Simulation summary

Crystal  Symmetry  System  Theory  Remark  Result
ZrSc$_{2}$Pt$_{3}$Pd$_{3}$In$_{3}$  Imm2, No. 44  +2% equibiaxial strain in (100)  HISS  -  density of states within about 0.4 eV of the Fermi energy 0.382 states/eV per atom; strain energy per atom 9.746 meV/atom; ⟨σ$_{∥}$⟩ (tension positive) 4.312 GPa
InHfIr2  I4/mmm  -  r2SCAN+SOC  -  density of states within about 0.4 eV of the Fermi energy 0.237 states/eV per atom
TaNiCo$_{3}$Cu  R3m, No. 160  -  r2SCAN+rVV10  -  density of states within about 0.4 eV of the Fermi energy 0.829 states/eV per atom; DOS spin polarization near E$_{F}$ -43.32 %; largest on-site spin moment 1.617 Bohr magnetons; enthalpy of mixing ΔH$_{mix}$ from the F$\bar{4}$3m end members TaNiCu$_{4}$ and TaNiCo$_{4}$ 29.36 meV/atom
BaNiRuGe$_{2}$  F222, No. 22  -  GGA-PBEsol  -  density of states within about 0.4 eV of the Fermi energy 0.400 states/eV per atom; maximum zone-centre phonon frequency ω$_{max}$ of the modelled cell 289.8 cm-1
MoGeO2  C2/m  -  r2SCAN+rVV10  doubtful  density of states within about 0.4 eV of the Fermi energy 0.345 states/eV per atom
WMoGe$_{4}$  P4/mmm, No. 123  -  r2SCAN meta-GGA  -  density of states within about 0.4 eV of the Fermi energy 0.212 states/eV per atom
Ca$_{2}$Au$_{2}$Ag$_{2}$SiGe$_{3}$  C2, No. 5  -  HSE06 hybrid DFT  -  density of states within about 0.4 eV of the Fermi energy 0.254 states/eV per atom; enthalpy of mixing ΔH$_{mix}$ from the I$\bar{4}$m2 end members CaAuAgGe$_{2}$ and CaAuAgSi$_{2}$ -0.202 meV/atom
CMo$_{2}$  P$\bar{3}$m1, No. 164  -  vdW-DF-cx  -  density of states within about 0.4 eV of the Fermi energy 0.530 states/eV per atom
ZrVSn  P4/nmm, No. 129  -  HSE12s  -  density of states within about 0.4 eV of the Fermi energy 0.454 states/eV per atom
NbMo$_{7}$C$_{4}$  P3m1, No. 156  -  r2SCAN+D3(BJ)-ATM  -  density of states within about 0.4 eV of the Fermi energy 0.431 states/eV per atom; enthalpy of mixing ΔH$_{mix}$ from the P$\bar{3}$m1 end members Mo$_{2}$C and Nb$_{2}$C -18.23 meV/atom
Ti3TaNb2Mn3Ru3  Cmm2  -  r2SCAN+rVV10  -  density of states within about 0.4 eV of the Fermi energy 0.287 states/eV per atom
Hf$_{4}$Nb$_{4}$ZnIn  Cmmm, No. 65  -  r2SCAN meta-GGA  -  density of states within about 0.4 eV of the Fermi energy 0.884 states/eV per atom; G$_{VRH}$ 52.24 GPa; polycrystalline Young's modulus (Hill) 138.1 GPa; maximum zone-centre phonon frequency ω$_{max}$ of the modelled cell 219.8 cm-1; enthalpy of mixing ΔH$_{mix}$ from the I4/mmm end members Hf$_{2}$Nb$_{2}$In and Hf$_{2}$Nb$_{2}$Zn 8.438 meV/atom; VRH Poisson's ratio 0.322
Ba$_{2}$Zn$_{4}$Al$_{2}$SiGe  Amm2, No. 38  -  HISS  -  density of states within about 0.4 eV of the Fermi energy 0.239 states/eV per atom; maximum zone-centre phonon frequency ω$_{max}$ of the modelled cell 342.4 cm-1
Sn$_{2}$Ge$_{3}$  C2/m, No. 12  -  DFT-LDA  -  density of states within about 0.4 eV of the Fermi energy 0.079 states/eV per atom
MoWN  Pmmn, No. 59  -  r2SCAN meta-GGA  -  density of states within about 0.4 eV of the Fermi energy 0.340 states/eV per atom; maximum zone-centre phonon frequency ω$_{max}$ of the modelled cell 580.9 cm-1; enthalpy of mixing ΔH$_{mix}$ from the Pmmn end members Mo$_{2}$N and W$_{2}$N 9.442 meV/atom
ZrTa$_{3}$Si$_{4}$Te$_{4}$  I4mm, No. 107  -  LDA (VWN)  -  density of states within about 0.4 eV of the Fermi energy 0.396 states/eV per atom
Cd$_{3}$Cu$_{3}$S$_{2}$Se$_{4}$  P$\bar{3}$m1, No. 164  -  GGA-PBEsol  doubtful  density of states within about 0.4 eV of the Fermi energy 0.360 states/eV per atom
NbAg$_{2}$  P6/mmm, No. 191  -  HSE06 hybrid DFT  -  density of states within about 0.4 eV of the Fermi energy 0.360 states/eV per atom; maximum zone-centre phonon frequency ω$_{max}$ of the modelled cell 221.6 cm-1
ZrNiSi  Pnma, No. 62  -  r2SCAN meta-GGA  -  density of states within about 0.4 eV of the Fermi energy 0.428 states/eV per atom; G$_{VRH}$ 107.1 GPa; polycrystalline Young's modulus (Hill) 266.2 GPa; VRH Poisson's ratio 0.243; longitudinal sound velocity v$_{l}$ (polycrystalline) 6.894 km s⁻¹; S-wave velocity of the polycrystalline material 4.019 km s⁻¹
BaSrPt$_{2}$Ni$_{2}$  Imm2, No. 44  -  HISS+SOC  -  density of states within about 0.4 eV of the Fermi energy 0.338 states/eV per atom; enthalpy of mixing ΔH$_{mix}$ from the Imma end members SrPtNi and BaPtNi 14.91 meV/atom
1T-PtSe$_{2}$  -  -  OFR2  -  density of states within about 0.4 eV of the Fermi energy 0.218 states/eV per atom
IrRu  C2/m, No. 12  -  r2SCAN+SOC  -  density of states within about 0.4 eV of the Fermi energy 0.936 states/eV per atom
AuAgIn4  P4/mmm  -  DFT-LDA  -  density of states within about 0.4 eV of the Fermi energy 0.341 states/eV per atom
Ba$_{3}$SrBe$_{2}$As$_{4}$  Cm, No. 8  -  r2SCAN meta-GGA  -  density of states within about 0.4 eV of the Fermi energy 0.086 states/eV per atom; maximum zone-centre phonon frequency ω$_{max}$ of the modelled cell 517.3 cm-1; enthalpy of mixing ΔH$_{mix}$ from the Cmc21 end members Sr$_{2}$BeAs$_{2}$ and Ba$_{2}$BeAs$_{2}$ 8.659 meV/atom